1. monoclinic NaAsS2 (P21/c, #14): BLYP (remark: it relaxed far from the starting structure) energy of formation -0.7 eV/atom